DFT results

Formula  Symmetry  Theory  Result  expt.
tetragonal ZnIn2Te4  I-42m  r2SCAN+rVV10  volumetric mass density 5.69 g cm⁻³; E_hull (compound itself excluded from the hull) -22 meV/atom; atomisation energy per atom 2.90 eV atom⁻¹  ZnIn2Te4 (defect chalcopyrite, I-4): density = 5.83 g/cm³
orthorhombic CuHgSBr  Pna2_1  r2SCAN+rVV10  formation energy from the elements -0.36 eV atom⁻¹  -